| compound | space group | system | method | remark | result |
|---|---|---|---|---|---|
| interstitial Rh in amorphous Ta2O5 | - | charge +3, Fermi level at mid-gap, mean over cells' lowest sites | DD-PBE0 on r²SCAN geometries | not checked against measurements; a learned potential made the glass | solution energy referenced to the isolated Rh atom -3.95 eV |
| aqueous cleavage of the Si-P bond of SiH2(OH)-PH2 (a cluster model of phosphorus-doped silicon) by F⁻ with NH4⁺ | - | 3 further explicit waters, etchant at 1 mol/L, its parts already together, associative path | PBE0-D3(BJ)/SMD//B3LYP-D4 | this method missed its lab check; in ωB97M-V/SMD it lies below a neighboring minimum, so is no barrier from that side | free energy of the third activated complex (H transfer) relative to the sum of the individual reactant free energies at 25 °C 24.4 kJ mol⁻¹ |
| Ge(100)-(2×1), with one OH and one H on each dimer, and every OH on the same side of the row | - | O atom (in C5H2F6O2; bonded to C, and to Ge of the surface; accepting an H bond from O) of reacted hexafluoroacetylacetone (enol) (turned into C5H3F6O3 (with OH from the slab, on Ge)), coverage 0.78 per nm² | HSE06 ΔSCF on r²SCAN+rVV10 geometries | not checked against measurements; other products may be lower | O 1s binding energy shift with respect to O bonded to C in Hhfac vapor -2.57 eV |
| tetragonal HfO2:Y,P (P42/nmc, 3.12% Y and 3.12% P relative to all cations) | - | stress-free, one quasi-random Hf30YPO64 cell | LDA | not checked against measurements; the cell is held, and may deform if free | tr(ε_∞)/3 5.12 |
| gaseous PdI | - | name: palladium monoiodide | binary-encounter-Bethe (BEB) theory on G0W0 levels//ωB97X-D3(BJ) | not checked against measurements | total ionisation cross section σ_ion for 10 eV electrons 0.572 Å²; total ionisation cross section σ_ion for 12 eV electrons 1.93 Å²; total ionisation cross section σ_ion for 15 eV electrons 4.19 Å²; total ionisation cross section σ_ion for 20 eV electrons 6.98 Å²; total ionisation cross section σ_ion for 30 eV electrons 10.3 Å²; total ionisation cross section σ_ion for 50 eV electrons 12.3 Å² |
| In vacancy near the interface of In0.5Ga0.5As strained in-plane to the InP(001) lattice | - | 0.8 Å into the InP from interface 1, at a site bonded to 2 As + 2 P | HSE06 | one site in one model; one charge is only metastable; the defect moves or rebonds away from this site; a broken-symmetry spin state; this method missed its lab check | E_t − E_v (0/-1), In0.5Ga0.5As 0.58 eV; E_C − E_t (0/-1, In0.5Ga0.5As) -0.07 eV; E_t − E_v (0/-1), InP 1.05 eV; E_C − E_t (0/-1, InP) 0.27 eV |
| adsorbed Ru(CO)5 on Al-terminated RuAl(100) carrying 16.1 pre-adsorbed H per nm² | - | 1.61 nm² cell | r²SCAN+rVV10//rev-vdW-DF2 | the same calculation in rev-vdW-DF2 missed its lab check on clean surfaces | binding energy to the surface (negative if bound) -3.17 eV; adsorption energy penalty vs. the clean surface (positive = weaker binding) -0.86 eV |
| monoclinic zirconium dioxide | P2_1/c | Ta_Zr–Cl_O complex, charge +1, spin 1/2, on the O site with 3 Zr at a mean 2.09 Å, about C1 symmetry, nucleus: Zr with 7 O at 2.04 to 2.25 Å, 3.34 Å from the atom with the most spin | DD-PBE0 on HSE06 geometries | not checked against measurements | ⁹¹Zr quadrupole coupling constant C_Q -26.9 MHz |
| 4H-SiC | P63mc | Li on C's site, 4H polytype, quasi-cubic (k) C site, charge +1, Li relaxed off the site, like an interstitial beside a vacancy, no free-carrier scattering, 1e20 defects/cm³, 300 K, relaxation-time approximation | PBEsol (partly with r²SCAN force constants) + T-matrix and Boltzmann transport | the same calculation in r2SCAN missed its lab check on dopants that give free carriers; the defect's scattering is probably a little low; from a small supercell, whose images affect the defect strongly; sensitive to a small gap between the defect's levels | cut-off frequency below which phonon modes account for 50% of the lattice heat conduction 2.3 THz; mean free path below which phonons carry 50% of the heat 1800 nm |
| amorphous InGaZnO_x (In/Ga/Zn molar ratio 3/2/1) | - | O atom (bonded to 1 In, 1 Ga and 1 Zn; 3.28 Å from the defect) at an O vacancy holding two H (charge +2; as one H on metal and a hydroxyl; the missing O was bonded to 1 In, 1 Ga and 1 Zn; nearest metals Zn at 1.9 Å, Ga at 1.9 Å, In at 2.3 Å, Ga at 3.3 Å and In at 3.7 Å) | LAK on r²SCAN geometries | such values missed their lab check; a learned potential made the glass | NQCC C_Q for ¹⁷O -3.22 MHz |
| monoclinic hafnia | P2_1/c | W_Hf–Sc_Hf complex, charge -1, spin 1, about C1 symmetry, nucleus: Sc with 7 O at 2.07 to 2.35 Å, part of the defect, 3.25 Å from the atom with the most spin | DD-PBE0 on HSE06 geometries | not checked against measurements | e²qQ/h of ⁴⁵Sc -9.81 MHz |
| gaseous CoH | - | name: cobalt monohydride | binary-encounter-Bethe (BEB) theory on G0W0 levels//ωB97X-D3(BJ) | not checked against measurements | maximum of the total ionization cross section σ_ion(E) for electron collisions 5.00 Å²; electron energy at which the ionization cross section peaks 99 eV |